DFT-PBEsol predicts that CsBH2F2 in #1 has a CBM effective mass of 0.92 m0.
MACE-MPA-0 (machine-learned potential) gives In2Al4As5Bi in P3m1 (-2.25% biaxial strain in the (0001) plane) an energy relative to the unstrained structure of 10.13 meV per atom and a mean in-plane stress (negative in compression) of -2.784 GPa.
r2SCAN-L predicts that H2HgF4 in #12 (remark: doubtful: it includes the strain energy of another functional's geometry) has a ΔHf of -1.5 eV atom⁻¹.
DFT-PBEsol gives Sc3Ti5P8 in R-3m a density of states within about 0.4 eV of the Fermi energy of 0.501 states/eV per atom.
N12-SX predicts that Ga2InPAs2 in #156 (+1.5% (0001) biaxial strain) has a computed direct band gap of 0.998 eV.
DFT-PBEsol gives Na4Y2ScInS8 in C2/m a computed electronic band gap of 1.1 eV.
AM05 predicts that BaTeCl6 in C2 has a CBM effective mass of 0.57 m0.
r2SCAN+rVV10 predicts that MnGeSe4 in #12 (ferromagnetic configuration) has a density of states within about 0.4 eV of the Fermi energy of 0.292 states/eV per atom, a spin polarisation near the Fermi level of 15.32 % and a maximum site-projected spin moment of 3.258 μ_B.